Simulation summary

Crystal & Symmetry & Theory & Remark & Magnetic moment [μB per atom] \\
\hline
RaBa2WO6 & I4/m & HSE & - & 0.00 \\
Fe2SeS3 & Pmn21, No. 31 & r2SCAN+rVV10 & - & 0.00 \\
CsTcCl5 & C2/m, No. 12 & r2SCAN+rVV10 & - & 0.00 \\
Cu2Si2O5 & P-1, No. 2 & r²SCAN & - & 0.00 \\
Dy2MgSi2 & P4/mbm & GGA-PBE & 4f moments left out & 0.00 \\
TcOs & P-6m2 & r²SCAN & - & 0.00 \\
Lu(OH)Se·H2O & Pmm2 & r2SCAN+rVV10 & - & 0.00 \\
NaYbSi2O6 & C2/c, No. 15 & r²SCAN & the magnetic order is undecided & 0.00 \\
NaOH·2H2O & Pmn21, No. 31 & r2SCAN+rVV10 & - & 0.00 \\
Rb2BiTaO6 & R-3m, No. 166 & r²SCAN & - & 0.00 \\
LaLu2Zn9 & R-3m, No. 166 & r²SCAN & - & 0.00 \\
La2CuZn5 & Amm2, No. 38 & GGA-PBE & - & 0.00 \\
NiMnS2 & R-3m & r²SCAN & - & 0.75 \\
TiRuP & P-62m & r2SCAN+rVV10 & - & 0.00 \\
Sr2RuO3Br & Pmc21, No. 26 & r2SCAN+rVV10 & the magnetic order is undecided & 0.14 \\
Gd2MgAl2 & P4/mbm & r²SCAN & - & 0.00 \\
CdSiAs2 & P-4m2, No. 115 & r²SCAN & - & 0.00 \\
K2VO(P2O7) & P4bm & r2SCAN+U & - & 0.00 \\
Mg2OTe & Pna21, No. 33 & GGA-PBE & - & 0.00 \\
LaNi4Mn3O12 & Im-3, No. 204 & r²SCAN & the magnetic order is undecided & 0.40 \\
MnOF2 & C2/c & r2SCAN+U & - & 0.75 \\
TiMn2AlC2 & P63/mmc & r²SCAN & - & 0.00 \\
NaNbO2 & P63/mmc, No. 194 & r2SCANh & - & 0.00 \\
Mg2VNi3Sb3 & P3m1, No. 156 & GGA-PBE & - & 0.00 \\